compound; system; functional; remark; principal ¹⁸¹Ta hyperfine value (smallest in size) [MHz]; principal ¹⁸¹Ta hyperfine value (middle in size) [MHz]; principal ¹⁸¹Ta hyperfine value (largest in size) [MHz]
monoclinic hafnium(IV) oxide; indium–tantalum complex (In_{Hf}–Ta_{Hf}), charge +1, spin 1/2, about C1 symmetry, nucleus: Ta with 7 O at 1.93 to 2.25 Å, part of the defect, 3.71 Å from the atom with the most spin; HSE; "transition-metal guests' couplings missed their lab check; the PAW potential made test molecules' isotropic parts too large; the isotropic part lacks core polarization; in a test radical the isotropic part was over 25% off the all-electron value"; -1.69; -2.39; -2.69